Simulation summary

Compound, System, Theory, Remark, Gibbs free energy of TS3 (In-Sb bond cleavage) relative to the separated reactants at 25 °C [kJ/mol]
aqueous-phase scission of the indium–antimony bond in In(OH)2(H2O)-SbH2 (a molecular model for InSb) by HCl, "3 further explicit waters, etchant at 1 mol/L, its parts already together, a path on which the metal first binds the new group", LC-ωPBE-D3(BJ)/SMD//B3LYP-D4, this method missed its lab check; the vibrations don't confirm a saddle; includes the metal's uptake of water; the metal may hold too few waters, -1.4